r2SCAN gives a Cl-for-S substitution (Cl_S) in tungstenite (tungsten disulphide) (space group P6_3/mmc) (2H polytype, at the measured lattice, charge +1, atom: S with 3 W at 2.40 Å, 3.2 Å from the defect) a Bader charge of S (ground state) of -0.67 e and a change in the Bader charge of S (from the perfect crystal) of 0.01 e. r2SCAN predicts that S on Mo's site at the top of the slip by 1/2[11-1] on (112) in Mo (space group Im-3m) has a Bader charge of S (on the site nearest the fault plane) of -1.11 e, a distance from S to its nearest atom (on the site nearest the fault plane) of 2.434 Å, a Bader charge of S (far from the fault) of -1.05 e, a distance from S to its nearest atom (far from the fault) of 2.594 Å and a relaxation volume (far from the fault) of -3.3 Å³. r2SCAN on r2SCAN+rVV10 geometries predicts that an S atom (bonded to 3 O and C) of intact adsorbed MeSO3H on bare Ru(0001) slab (surface coverage 0.99 nm⁻²) (remark: at best metastable, as a reacted form is lower) has a Bader charge of S (ground state) of 3.12 e, a Bader charge of S (with the core hole, counting its charge) of 2.18 e and an adsorbate's gain of Bader electrons with the core hole (which overstates the charge transfer) of 0.56.